According to r²SCAN, Sc4IrZn3 (P4/mmm) has a states at the Fermi level per eV per atom of its element (Sc 3d) of 0.90, a states at the Fermi level per eV per atom of its element (Ir 5d) of 0.40 and a states at the Fermi level per eV per atom of its element (Zn 3d) of 0.020.
At the r²SCAN level, Ti3Pt4Si4 (Immm) shows a states at the Fermi level per eV per atom of its element (Ti 3d) of 1.10, a states at the Fermi level per eV per atom of its element (Pt 5d) of 0.26 and a states at the Fermi level per eV per atom of its element (Si 3p) of 0.16.
According to r²SCAN, MoPt2Cu (Pmmm) has a states at the Fermi level per eV per atom of its element (Mo 4d) of 1.04, a states at the Fermi level per eV per atom of its element (Pt 5d) of 0.38 and a states at the Fermi level per eV per atom of its element (Cu 3d) of 0.17.
At the r²SCAN level, La2Pd3Ga9 (C2/c) shows a states at the Fermi level per eV per atom of its element (La 5d) of 0.48, a states at the Fermi level per eV per atom of its element (La 4f) of 0.14, a states at the Fermi level per eV per atom of its element (Pd 4d) of 0.27, a states at the Fermi level per eV per atom of its element (Ga 4s) of 0.12 and a states at the Fermi level per eV per atom of its element (Ga 4p) of 0.20.
At the r²SCAN level, Ce3Al (P21/m) shows a states at the Fermi level per eV per atom of its element (Ce 5d) of 0.68, a states at the Fermi level per eV per atom of its element (Ce 4f) of 1.48 and a states at the Fermi level per eV per atom of its element (Al 3p) of 0.24.
According to r²SCAN, YScHf (Cmcm) has a states at the Fermi level per eV per atom of its element (Y 4d) of 1.46, a states at the Fermi level per eV per atom of its element (Sc 3d) of 0.98 and a states at the Fermi level per eV per atom of its element (Hf 5d) of 0.83.
According to r²SCAN, Mg2AgGaAl (P21/m) has a states at the Fermi level per eV per atom of its element (Ag 4d) of 0.028, a states at the Fermi level per eV per atom of its element (Ga 4s) of 0.057, a states at the Fermi level per eV per atom of its element (Ga 4p) of 0.34 and a states at the Fermi level per eV per atom of its element (Al 3p) of 0.26.
At the r²SCAN level, YAg3Zn (P21/m) shows a states at the Fermi level per eV per atom of its element (Y 4d) of 0.82, a states at the Fermi level per eV per atom of its element (Ag 4d) of 0.030 and a states at the Fermi level per eV per atom of its element (Zn 3d) of 0.005.
According to r²SCAN, Ta2NbRh (P4/mmm) has a states at the Fermi level per eV per atom of its element (Ta 5d) of 0.67, a states at the Fermi level per eV per atom of its element (Nb 4d) of 0.89 and a states at the Fermi level per eV per atom of its element (Rh 4d) of 0.65.
According to r²SCAN, Rh2FeSn (Fm-3m) has a states at the Fermi level per eV per atom of its element (Rh 4d) of 0.53, a states at the Fermi level per eV per atom of its element (Fe 3d) of 0.70, a states at the Fermi level per eV per atom of its element (Sn 5s) of 0.011 and a states at the Fermi level per eV per atom of its element (Sn 5p) of 0.20.
At the r²SCAN level, SrNbO3 (Imma) shows a states at the Fermi level per eV per atom of its element (Sr 4d) of 0.042, a states at the Fermi level per eV per atom of its element (Nb 4d) of 1.00 and a states at the Fermi level per eV per atom of its element (O 2p) of 0.055.
At the r²SCAN level, Ba3Ag9Au2 (Immm) shows a states at the Fermi level per eV per atom of its element (Ba 5d) of 0.53, a states at the Fermi level per eV per atom of its element (Ag 4d) of 0.030 and a states at the Fermi level per eV per atom of its element (Au 5d) of 0.053.